Computed values

r2SCAN predicts that Ge substituting for In (site 2 of 2) in monoclinic InVO4 (C2/m) (1 in 4) has a substitutional energy of 2.10 eV.
r2SCAN predicts that Ru substituting for Nb in NbIr3 (Pm-3m) (1 in 8) has a substitutional energy of 3.50 eV.
PET-OMat-S (machine-learned potential) gives a W substitutional on Cu in chalcostibite copper antimony disulphide (Pnma, #62) (1 in 8) a substitutional energy of 2.16 eV.
PET-OMAD-S (machine-learned potential) gives Ge substituting for As (6-fold site) in WAs2 (C2/m) (1 in 24) a substitutional energy of -0.15 eV.
LDA predicts that a Rh substitutional on Si in B20 nickel monosilicide (1 in 16) (remark: doubtful: it includes the strain energy of another functional's geometry) has a substitutional energy of -1.67 eV.
MACE-MPA-0 (machine-learned potential) predicts that Hf substituting for Ta in TaRhCo4 (F-43m) (1 in 4) has a substitutional energy of -0.58 eV.
r2SCAN+rVV10 predicts that a Co substitutional on Al in B2 IrAl (1 in 16) has a substitutional energy of 1.76 eV.
r2SCAN predicts that a Fe substitutional on Mn in Co1 Mn3 (P63/mmc, #194) (1 in 18) has a substitutional energy of 0.14 eV.
PBEsol predicts that a S substitutional on C (site 1 of 4) in disilicon carbide (Cm, #8) (1 in 12) has a substitutional energy of 1.23 eV.
MACE-MPA-0+D3(BJ) (machine-learned potential) gives a Te substitutional on S in Ag1 Au1 S1 (P21/m, #11) (1 in 12) a substitutional energy of 0.44 eV.
SevenNet-l3i5+D3(BJ) (machine-learned potential) gives a Pt substitutional on Hf (site 2 of 3) in Hf3 S7 Se1 Zr1 (Pm, #6) (1 in 6) a substitutional energy of 4.44 eV.
r2SCAN+SOC predicts that a Ge substitutional on Ga in Ba2 Ga1 Pt3 (Pmm2, #25) (1 in 4) (remark: doubtful: it includes the strain energy of another functional's geometry) has a substitutional energy of 0.01 eV.